Simulation summary

Cd6Se5Te in #8 (-1.6% biaxial strain in the (100) plane) was studied in PET-MAD-S 1.6 (machine-learned potential), where its elastic strain energy equals 3.038 meV atom⁻¹ and its average in-plane normal stress (+ tensile, − compressive) equals -1.031 GPa. Within DFT-PBEsol, rutile ZnF2 (-0.8% uniaxial strain along [100]) is found to have an elastic strain energy of 0.144 meV atom⁻¹ and an applied uniaxial stress (σ > 0 for tension) of -0.359 GPa. Within EAM (force field), Fe2CoPtNi4 in #25 (+4.5% uniaxial strain along [010]) is found to have an elastic strain energy of 6.697 meV atom⁻¹ and an applied uniaxial stress (σ > 0 for tension) of 4.455 GPa. Sb2Te3 in #166 (+1.5% uniaxial strain along [11-20]) was studied in PBE+D3(BJ), where its elastic strain energy equals 1.096 meV atom⁻¹ and its applied uniaxial stress (σ > 0 for tension) equals 0.742 GPa. smithsonite (ZnCO3) in R-3c (-1.2% uniaxial strain along [0001]) was studied in DFT-PBEsol, where its elastic strain energy equals 0.635 meV atom⁻¹ and its applied uniaxial stress (σ > 0 for tension) equals -1.456 GPa. Within DFT-PBEsol, rhombohedral RbGeI3 in R3m (-3% biaxial strain in the (10-10) plane) (remark: doubtful: the k-mesh, or the interpolation on it, may be too coarse) is found to have an elastic strain energy of 8.360 meV atom⁻¹. Within DFT-PBEsol, NaBiTe2 in #141 (+6.75% shear strain between [110] and [001]) (remark: doubtful: the cells may differ in a second way, such as a distortion that only some of them made, so their differences needn't come from the stated change) is found to have an elastic strain energy of 3.605 meV atom⁻¹ and a shear component of the stress tensor of 0.624 GPa. CaCuP in #194 (+1.5% biaxial strain in the (0001) plane) was studied in DFT-r2SCAN, where its elastic strain energy equals 4.966 meV atom⁻¹ and its average in-plane normal stress (+ tensile, − compressive) equals 3.061 GPa.